{"formula": "magnesium oxide", "sg": "Fm3̄m, no. 225", "case": "Sc_Mg center, charge 0, spin 1/2, about D4h symmetry, nucleus: Mg with 6 O at 2.10 to 2.11 Å, 2.98 Å from the atom with the most spin, mean of 4 alike", "xc": "r2SCAN on HSE06 geometries", "remark": "a mean over unlike nuclei or directions; another electronic state than HSE06's; not a gapped ground state in this method; the isotropic part lacks core polarization", "isotropic ²⁵Mg hyperfine coupling a [MHz]": -1.92, "axial ²⁵Mg hyperfine coupling b (A∥ = a + 2b) [MHz]": -0.12}